Formula & Symmetry & Method & Remark & Result \\
\hline
K$_{8}$Li$_{31}$Al$_{8}$O$_{32}$ & No. 1 & DFT (r2SCAN) & the magnetic order is undecided & largest site-resolved magnetic moment 0.48 μ_B; μ$_{0M}$ 0.01 T; energy change from FM to the most stable non-FM ordering 0.0 meV per magnetic atom \\
SrMg$_{9}$Pt$_{2}$ & No. 141 & DFT (r2SCAN) & - & compression modulus 50 GPa \\
Cd8Zn3ReTe12 & P1 & r2SCAN+rVV10 & - & ΔH$_{f}$ -0.33 eV atom⁻¹ \\
MnHg$_{8}$As$_{7}$P$_{8}$ & No. 8 & r2SCAN+rVV10 & - & calculated density 7.21 g/cm3; ΔE vs. competing phases 157 meV atom⁻¹; E$_{coh}$ per atom 2.39 eV atom⁻¹; electronic density of states at the Fermi level N(E$_{F}$) 0.14 per eV per atom \\